DFT results

| Crystal | Symmetry | System | Functional | Result | measured |
|---|---|---|---|---|---|
| La₈Sn₃Te₄S | R-3m | - | r2SCAN+rVV10 | number of electrons in occupied 3p states per S atom 4.7; mean energy of the filled sulfur 3p states measured from the Fermi level -4.23 eV | - |
| CuPuCl6 | C2/m | - | r2SCAN+rVV10 | shortest Cu–Cl bond length 2.31 Å; shortest Pu–Cl bond length 2.53 Å | - |
| IrZnIn₂ | P6₃/mmc | - | r²SCAN | plasma frequency 5.02 eV; vF,rms 9.12 ×10⁵ m/s; ρλ 18.0 ×10⁻¹⁶ Ω m²; smallest intraband plasma frequency 3.55 eV; Drude plasma energy (maximum over directions) 5.61 eV; electrical resistivity times electron mean free path (ρ·λ) for transport along the best axis 14.6 ×10⁻¹⁶ Ω m² | - |
| Mg₃Pt₂In | Fd-3m | - | r²SCAN | position of the reflectivity dip 450 nm; reflectance at the dip minimum 54 % | - |
| Sc₃PdSi₂ | Pnma | - | r²SCAN | atomic volume 19.0 A^3/atom | - |
| C5H4N2O5Pb | P21/c | - | r2SCAN+rVV10 | effective mass mn* for electrons 9° away from the c axis 1.6 m0; electron effective mass along the b axis 2.0 m0; CB effective mass me* at 9° from the a* direction 5.2 m0 | - |
| Ba₆NiAgAu₂ | R3 | - | r²SCAN | shortest Ba–Ni bond length 3.13 Å; shortest Ba–Au bond length 3.28 Å; shortest Ba–Ag bond length 3.39 Å | - |
| La₂Ir₂Ga | Immm | - | r²SCAN | ρλ along the worst axis 25.8 ×10⁻¹⁶ Ω m² | - |
| Sm₂UN₄ | Pbam | - | r²SCAN | shortest U–N bond length 2.05 Å; shortest Sm–N bond length 2.40 Å | - |
| CoRuZnGe | F-43m | - | r²SCAN | logarithmic volume derivative of the magnetic moment 4.71; K 185 GPa | - |
| Sc₃BrCl₇ | Cm | - | r2SCAN+rVV10 | D(EF) 0.42 per eV per atom | - |
| dicopper tin trisulfide | Imm2 | - | r²SCAN | mean atoms-in-molecules (AIM) basin volume for Cu 13.9 Å³; mean atoms-in-molecules (AIM) basin volume for Sn 19.1 Å³; mean atoms-in-molecules (AIM) basin volume for S 24.4 Å³ | - |
| barium digermanide | P4₃32 | - | r²SCAN | ΔE_hull 50 meV atom⁻¹; crystal binding energy relative to isolated atoms 3.85 eV per atom; ρ 5.60 g/cc | BaGe2 (orthorhombic BaSi2 type, Pnma): density 5.14 g/cm³ |
| AuSb₂As | R-3m | 121Sb Mössbauer effect | r²SCAN | δIS (Sb, rel. to InSb) -2.52 mm/s; e²qQ for Sb 0.55 mm/s; Vzz(Sb) -1.25 ×10²¹ V/m²; asymmetry parameter of the electric field gradient at Sb 0.00 | - |
| C₁₆H₁₂BrNO₃ | P-1 | - | r2SCAN+rVV10 | ΔE_hull 248 meV atom⁻¹; crystal binding energy relative to isolated atoms 5.21 eV per atom; ρ 1.74 g/cc | - |
| Y₃Co₆Ga₂ | Im-3m | - | r²SCAN | enthalpy of formation -0.26 eV per atom | - |